Relaxed structures from a DFT study of an O vacancy near the interface of amorphous HfO2 on monolayer WS2

They can include metastable forms and reference structures, such as a clean host or a free molecule. Learned potentials proposed many of the starting structures, and made any amorphous part.

A reaction's end (H10Hf46O95S32W16), relaxed in HSE06+D3(BJ):
199
Lattice="12.6808 0 0 0 10.9819 0 0 0 19.6542" pbc="T T T"
S 1.299 1.375 1.529
S 4.456 1.378 1.533
S 7.626 1.376 1.517
S 10.815 1.382 1.543
S 2.877 4.115 1.55
S 6.042 4.117 1.522
S 9.233 4.109 1.526
S 12.403 4.11 1.526
S 1.306 6.862 1.519
S 4.448 6.88 1.547
S 7.629 6.867 1.51
S 10.815 6.854 1.502
S 2.892 9.623 1.524
S 6.043 9.62 1.542
S 9.224 9.63 1.534
S 12.409 9.619 1.498
W 10.827 8.69 3.043
W 12.399 0.449 3.075
W 2.876 0.463 3.088
W 6.046 0.464 3.083
W 9.212 0.47 3.073
W 1.295 3.198 3.095
W 4.468 3.205 3.087
W 7.634 3.208 3.064
W 10.816 3.214 3.088
W 12.4 5.949 3.065
W 2.881 5.951 3.088
W 6.051 5.953 3.069
W 9.219 5.952 3.055
W 1.303 8.694 3.061
W 4.465 8.704 3.09
W 7.628 8.691 3.066
S 1.279 1.359 4.629
S 4.463 1.375 4.639
S 7.628 1.386 4.627
S 10.796 1.367 4.626
S 2.89 4.121 4.644
S 6.059 4.128 4.62
S 9.215 4.132 4.62
S 12.396 4.137 4.633
S 1.298 6.87 4.625
S 4.475 6.867 4.63
S 7.639 6.866 4.612
S 10.801 6.865 4.595
S 2.873 9.609 4.633
S 6.058 9.612 4.638
S 9.232 9.588 4.578
S 12.402 9.589 4.599
H 9.017 10.101 6.699
H 11.296 7.382 6.981
H 9.027 3.392 7.148
O 2.419 1.922 7.181
O 12.059 2.547 7.324
O 11.896 10.624 7.307
H 6.32 5.435 7.436
O 12.157 7.469 7.399
O 9.143 10.776 7.369
Hf 10.73 1.169 7.558
O 1.578 4.733 7.623
O 6.717 6.312 7.554
O 3.61 6.638 7.574
O 5.338 3.895 7.772
O 8.96 2.811 7.919
O 4.299 9.772 7.884
O 1.909 9.73 8.017
Hf 3.601 4.758 8.223
Hf 3.079 0.482 8.349
O 5.151 1.093 8.281
Hf 1.059 2.808 8.304
O 11.064 4.947 8.387
O 7.543 8.992 8.511
Hf 12.657 9.252 8.451
Hf 0.126 5.807 8.598
Hf 6.575 2.611 8.673
Hf 3.269 8.174 8.693
Hf 5.965 10.231 8.882
O 1.301 7.476 9.11
O 7.482 0.696 9.27
O 1.042 1.102 9.323
Hf 7.188 7.056 9.266
O 9.109 6.425 9.425
O 10.685 8.84 9.428
Hf 9.092 10.062 9.428
O 10.453 0.726 9.459
O 2.991 3.171 9.464
O 7.491 4.394 9.543
Hf 9.605 4.398 9.616
O 5.278 8.02 9.605
O 0.726 4.235 10.03
O 3.594 5.583 10.089
O 3.148 0.155 10.357
O 12.148 6.519 10.445
O 0.441 9.648 10.397
O 5.971 2.592 10.545
O 11.134 3.206 10.602
O 3.056 8.235 10.838
O 5.78 10.58 10.813
O 8.438 8.543 10.871
O 8.567 2.667 11.039
Hf 10.192 7.353 10.953
O 6.516 6.196 11.091
Hf 1.132 0.474 11.214
Hf 0.882 7.86 11.231
Hf 10.307 1.578 11.34
Hf 2.647 4.003 11.274
O 8.866 10.939 11.329
Hf 7.102 1.09 11.444
O 10.213 5.337 11.402
Hf 4.608 6.829 11.369
Hf 6.91 4.2 11.572
Hf 12.141 4.693 11.689
H 3.85 2.334 11.867
Hf 4.02 10.104 11.859
H 4.344 2.931 11.952
O 1.426 5.577 11.99
O 1.599 2.314 12.076
O 11.628 8.228 12.144
O 11.996 0.719 12.209
O 5.249 8.536 12.479
O 2.076 10.253 12.527
Hf 8.252 9.312 12.784
O 6.826 2.471 13.044
O 9.262 7.411 13.019
O 4.526 0.516 13.106
O 8.205 4.701 13.087
O 1.516 7.913 13.09
O 3.775 6.532 13.247
O 7.146 10.912 13.198
O 9.804 1.722 13.318
O 12.268 3.621 13.407
O 9.944 9.841 13.544
O 2.792 4.043 13.566
O 12.17 6.18 13.712
Hf 1.784 6.101 14.028
Hf 1.317 2.632 14.146
Hf 11.043 7.967 14.079
Hf 11.172 0.375 14.159
Hf 8.537 3.038 14.316
O 6.031 5.998 14.258
Hf 4.612 4.531 14.434
Hf 8.065 6.312 14.448
Hf 5.062 7.801 14.363
O 7.205 8.35 14.434
Hf 1.608 9.476 14.42
Hf 5.882 0.904 14.459
O 12.25 9.609 14.552
O 1.705 0.572 14.682
O 3.559 9.098 14.869
O 4.789 2.547 15.108
Hf 11.562 4.808 15.221
O 10.009 6.218 15.183
O 0.947 4.562 15.321
O 12.443 1.789 15.354
O 1.341 7.552 15.42
O 10.182 3.298 15.49
O 3.383 5.785 15.53
O 7.521 1.81 15.552
O 7.836 4.56 15.553
O 5.718 10.3 15.676
O 10.186 0.561 15.836
O 9.971 8.733 15.916
O 2.284 2.624 16.103
O 5.242 7.822 16.404
O 11.997 6.521 16.515
O 7.854 6.969 16.525
O 5.296 4.53 16.617
Hf 7.069 8.927 16.63
Hf 1.306 0.75 16.726
O 1.656 9.696 16.669
Hf 3.892 9.521 16.873
Hf 11.239 2.101 17.054
Hf 4.254 2.498 17.083
O 11.852 4.079 17.182
Hf 10.191 7.142 17.159
O 8.086 10.543 17.199
O 3.358 0.56 17.292
Hf 1.249 4 17.302
Hf 0.841 7.735 17.292
O 12.084 0.155 17.425
Hf 7.207 5.092 17.363
Hf 10.276 10.207 17.379
Hf 7.758 1.581 17.517
Hf 3.808 5.994 17.478
O 3.061 7.927 17.834
O 5.81 1.591 17.91
O 1.65 5.927 17.894
O 0.587 2.23 18.023
O 11.633 8.489 17.971
O 3.264 4.002 18.07
O 9.755 1.301 18.211
O 7.821 3.456 18.176
O 5.642 9.503 18.167
O 9.179 5.677 18.26
O 8.998 8.544 18.302
H 5.815 10.394 18.496
O 5.672 6.088 18.556
H 9.549 4.888 18.662
H 5.834 6.854 19.111
H 8.899 8.435 19.248

A reaction's end (H10Hf46O95S32W16), relaxed in HSE06+D3(BJ):
199
Lattice="12.6808 0 0 0 10.9819 0 0 0 19.6542" pbc="T T T"
S 1.399 1.483 1.516
S 4.553 1.488 1.526
S 7.72 1.48 1.503
S 10.912 1.486 1.521
S 2.979 4.225 1.55
S 6.138 4.217 1.513
S 9.331 4.206 1.513
S 12.503 4.211 1.513
S 1.407 6.965 1.506
S 4.545 6.989 1.536
S 7.725 6.969 1.492
S 10.912 6.953 1.481
S 2.99 9.73 1.509
S 6.142 9.73 1.526
S 9.323 9.737 1.508
S 12.51 9.723 1.477
W 9.315 6.053 3.035
W 12.498 6.052 3.048
W 1.401 8.799 3.044
W 7.729 8.797 3.046
W 10.924 8.794 3.019
W 2.973 0.569 3.075
W 6.144 0.571 3.072
W 9.31 0.573 3.053
W 12.494 0.553 3.054
W 1.392 3.305 3.086
W 4.568 3.311 3.083
W 7.732 3.31 3.053
W 10.913 3.313 3.073
W 2.98 6.063 3.083
W 6.149 6.058 3.052
W 4.565 8.813 3.074
S 1.371 1.461 4.61
S 4.56 1.478 4.632
S 7.73 1.488 4.613
S 10.891 1.463 4.61
S 2.989 4.231 4.64
S 6.162 4.237 4.611
S 9.315 4.235 4.605
S 12.489 4.241 4.62
S 1.389 6.978 4.612
S 4.585 6.978 4.611
S 7.738 6.971 4.596
S 10.895 6.97 4.568
S 2.97 9.713 4.618
S 6.16 9.716 4.623
S 9.333 9.692 4.558
S 12.498 9.692 4.579
H 9.009 10.159 6.697
H 11.228 7.332 6.95
O 2.435 1.88 7.184
H 9.28 3.422 7.158
O 3.434 6.732 7.196
O 12.094 2.534 7.308
O 11.852 10.6 7.306
O 12.079 7.429 7.385
O 9.112 10.818 7.387
H 6.306 5.373 7.504
Hf 10.73 1.191 7.596
O 1.489 4.753 7.579
O 6.572 6.297 7.636
O 5.258 3.894 7.717
O 9.175 2.831 7.916
O 4.236 9.699 7.852
Hf 3.545 4.904 8.008
O 1.828 9.649 7.982
Hf 2.979 0.36 8.322
O 5.008 1.038 8.334
Hf 1.093 2.811 8.258
O 10.985 4.959 8.383
Hf 12.578 9.206 8.432
O 7.497 8.988 8.508
Hf 0.048 5.79 8.591
Hf 3.212 8.041 8.614
Hf 6.319 2.572 8.754
Hf 5.877 10.165 8.889
O 1.213 7.454 9.106
O 7.38 0.719 9.276
O 1.046 1.132 9.327
Hf 7.101 7.065 9.321
O 2.999 3.394 9.405
O 10.601 8.806 9.416
Hf 9.036 10.061 9.418
O 10.431 0.701 9.486
O 7.428 4.259 9.541
O 8.999 6.371 9.456
Hf 9.538 4.348 9.594
O 3.532 6.046 9.625
O 5.246 8.097 9.604
O 0.648 4.194 10.041
O 3.091 0.097 10.334
O 0.367 9.642 10.375
O 12.084 6.497 10.451
O 11.06 3.198 10.629
O 5.814 2.569 10.669
O 5.721 10.55 10.819
Hf 10.127 7.322 10.945
O 2.966 8.266 10.855
O 8.369 8.51 10.875
O 8.505 2.647 11.092
O 6.353 6.094 11.081
Hf 1.092 0.428 11.199
Hf 2.441 3.946 11.216
Hf 0.83 7.857 11.224
Hf 4.432 6.813 11.299
O 8.814 10.916 11.328
Hf 10.258 1.558 11.363
O 10.132 5.318 11.415
Hf 7.029 1.024 11.467
H 4.117 4.839 11.472
Hf 6.912 4.105 11.608
Hf 12.047 4.704 11.718
Hf 3.973 10.087 11.858
O 1.401 5.578 11.955
O 1.706 2.242 12.078
O 11.575 8.207 12.138
O 11.979 0.722 12.21
O 5.175 8.492 12.447
O 2.017 10.226 12.532
H 5.39 4.185 12.826
Hf 8.232 9.27 12.794
O 9.227 7.372 13.028
O 4.502 0.523 13.094
O 6.883 2.345 13.089
O 8.166 4.656 13.129
O 1.475 7.865 13.088
O 7.082 10.818 13.201
O 9.794 1.687 13.345
O 3.777 6.482 13.267
O 12.308 3.565 13.373
O 9.926 9.813 13.546
O 2.819 4.004 13.576
O 12.111 6.114 13.667
Hf 1.793 6.052 14.018
Hf 11.013 7.933 14.073
Hf 11.166 0.345 14.167
Hf 1.349 2.59 14.158
Hf 5.048 7.778 14.334
Hf 8.513 2.983 14.359
O 6 5.976 14.387
O 7.181 8.31 14.434
Hf 1.586 9.428 14.421
Hf 5.855 0.87 14.462
Hf 8.035 6.271 14.478
Hf 4.618 4.484 14.587
O 12.23 9.568 14.551
O 1.703 0.528 14.698
O 3.541 9.069 14.859
O 4.785 2.486 15.194
Hf 11.55 4.769 15.22
O 9.984 6.174 15.191
O 0.932 4.521 15.314
O 12.439 1.752 15.359
O 1.332 7.497 15.412
O 10.182 3.261 15.495
O 7.502 1.762 15.602
O 7.813 4.514 15.594
O 3.327 5.732 15.591
O 5.696 10.276 15.694
O 10.176 0.521 15.843
O 9.955 8.697 15.919
O 2.275 2.583 16.117
O 5.208 7.806 16.397
O 11.982 6.484 16.489
O 7.839 6.944 16.549
Hf 7.031 8.896 16.634
Hf 1.284 0.703 16.733
O 5.264 4.485 16.679
O 1.636 9.646 16.665
Hf 3.869 9.466 16.875
Hf 11.226 2.063 17.059
Hf 4.228 2.417 17.158
O 11.837 4.047 17.186
Hf 10.178 7.106 17.158
O 8.068 10.494 17.227
O 3.328 0.508 17.331
Hf 1.229 3.96 17.306
Hf 0.825 7.69 17.287
O 12.07 0.113 17.432
Hf 7.199 5.062 17.399
Hf 10.26 10.166 17.388
Hf 3.77 5.947 17.526
Hf 7.736 1.533 17.565
O 3.033 7.881 17.849
O 1.615 5.882 17.921
O 5.792 1.535 17.986
O 0.564 2.191 18.025
O 11.636 8.444 17.962
O 3.228 3.946 18.11
O 9.744 1.263 18.218
O 7.797 3.418 18.204
O 5.612 9.45 18.181
O 9.17 5.638 18.263
O 9.025 8.506 18.331
H 5.784 10.333 18.531
O 5.656 6.079 18.565
H 9.547 4.858 18.677
H 5.811 6.862 19.098
H 8.941 8.359 19.273
